VMnFe<sub>4</sub> (space group P-6m2, #187), +3% (0001) biaxial strain, out-of-plane dimension fixed by rev-vdW-DF2 (remark: doubtful: the average over energy may be far from the value at the Fermi level itself, and can even change the other way) → electronic DOS in a window of about ±0.4 eV centered on the Fermi energy 1.348 states/eV per atom, electron spin polarization in an energy window around E<sub>F</sub> -3.05 %
VOBr, free-standing 2D crystal, ε = +4% along the shortest lattice translation, zero transverse strain by PBE → work function φ 5.09 eV
CrMn2Sn (space group Fm-3m) by PBE (remark: doubtful) → formation energy from the elements 0.21 eV/atom
Al<sub>4</sub>PAs<sub>3</sub> (space group Amm2, #38), under biaxial strain of -1.6% in the (001) plane by PBE → computed E<sub>g</sub>^dir 1.463 eV
MoPF (space group P-6m2, #187) by vdW-DF → computed band gap 0.00 eV
hcp Pd (space group P63/mmc), -1% biaxial strain in the (10-10) plane by EAM (force field) → strain energy 2.411 meV atom⁻¹, average of the two in-plane principal stresses (tension taken as positive) -2.622 GPa
HfSn3O8 (space group Cmmm), -1.5% biaxial strain in the (001) plane by SevenNet-0 (machine-learned potential) → strain energy 4.915 meV atom⁻¹, average of the two in-plane principal stresses (tension taken as positive) -4.240 GPa
tetragonal CsBiNb2O7 (space group P4/mmm, #123) by PBEsol → directionally averaged hole effective mass (harmonic mean) 1.076 m0
HfNbN<sub>2</sub> (space group P-3m1, #164), in the unit cell of HfZrN<sub>2</sub> by PBEsol → computed band gap 0.00 eV
TaNb<sub>3</sub>As<sub>2</sub>P<sub>2</sub> (space group Pmm2, #25), under biaxial strain of -1.2% in the (001) plane by r²SCAN → a 3.348 Å, lattice parameter b 3.355 Å, c 11.74 Å, D<sub>calc</sub> 8.451 g/cm^3, average nearest-neighbor distance ⟨d<sub>NN</sub>⟩ 2.556 Å, minimum distance from P to its nearest neighbors 2.528 Å
Sr2CdMoS6 (space group I4/m) by PET-OMat-S (machine-learned potential) → mean atomic volume 22.9 Å³ per atom
GeSiO<sub>4</sub> (space group Cmmm, #65), under biaxial strain of +1% in the (001) plane by PET-OMat-S+D3(BJ) (machine-learned potential) → strain energy 2.202 meV atom⁻¹, average of the two in-plane principal stresses (tension taken as positive) 3.926 GPa
Sc<sub>2</sub>AsN (space group Cm, #8) by PET-OMAD-S (machine-learned potential) → incompressibility 92 GPa
GaB<sub>12</sub>C<sub>2</sub> (space group R-3m, #166), uniaxial strain ε = -1.2% along [0001] by PBEsol → strain energy 1.740 meV atom⁻¹, σ (uniaxial, tension positive) -5.584 GPa
MoCo<sub>2</sub>B<sub>4</sub> (space group Immm, #71), under biaxial strain of +3% in the (010) plane by PBEsol (remark: doubtful) → strain energy 26.58 meV atom⁻¹
Ge<sub>3</sub>Sn<sub>3</sub>N<sub>8</sub> (space group R-3m, #166) by rSCAN → directionally averaged hole effective mass (harmonic mean) 0.702 m0